DFT results

Task: estimate the r2SCAN-D4//ωB97X-D3(BJ) result for the gas-phase dissociative electron attachment e⁻ + SnMe2I → SnMeI + CH3⁻ (remark: not checked against measurements).
Answer: thermochemical onset at 0 K 1.47 eV

Task: estimate the ωB97M-V//ωB97X-D3(BJ) result for the gas-phase ion-pair formation e⁻ + BMe(OEt) → BMe⁺ + OEt⁻ + e⁻ (remark: not checked against measurements).
Answer: thermochemical onset at 0 K 11.76 eV

Task: estimate the B2GP-PLYP-D3(BJ)//ωB97X-D3(BJ) result for the gas-phase dissociative ionization e⁻ + GaCl2I → GaClI + Cl⁺ + 2 e⁻ (remark: not checked against measurements).
Answer: thermochemical onset at 0 K 16.89 eV

Q: What does CCSD(T)//ωB97X-D3(BJ) give for the gas-phase dissociative ionization e⁻ + SnH2Ph → SnHPh + H⁺ + 2 e⁻ (remark: not checked against measurements)?
A: The thermochemical onset at 0 K is 15.49 eV.

Q: What does B2GP-PLYP-D3(BJ)//ωB97X-D3(BJ) give for the process e⁻ + MoCl4(OH) → MoCl4 + OH⁻ (dissociative attachment, gas phase) (remark: not checked against measurements)?
A: The thermochemical onset at 0 K is 0.88 eV.

Task: estimate the PBE0-D3(BJ)//ωB97X-D3(BJ) result for the gas-phase dissociative electron attachment e⁻ + W(O)Me → WO⁻ + CH3 (remark: not checked against measurements).
Answer: thermochemical onset at 0 K 1.87 eV

Task: estimate the B2GP-PLYP-D3(BJ)//ωB97X-D3(BJ) result for the gas-phase ion-pair formation e⁻ + SiMe3(O2CH) → SiMe2(O2CH)⁺ + CH3⁻ + e⁻ (remark: not checked against measurements).
Answer: thermochemical onset at 0 K 9.66 eV

Q: What does ωB97M-V//ωB97X-D3(BJ) give for the gas-phase ion-pair formation e⁻ + SiH(OMe) → Si(OMe)⁺ + H⁻ + e⁻ (remark: not checked against measurements)?
A: The thermochemical onset at 0 K is 8.48 eV.